{"compound": "pristine TiN(100)", "system": "surface Ti atom (bonded to 5 N, and to F of the adsorbate; 0.1 Å below the adsorbate-free surface's top heavy atom; one of 4 alike) beside intact adsorbed TaF5, adsorbed at an areal density of 0.86/nm²", "method": "r2SCAN+rVV10", "shortest Ti–N bond length [Å]": 2.04, "length of the longest titanium–nitrogen bond [Å]": 2.21, "Ti–F bond length to the adsorbate [Å]": 2.18}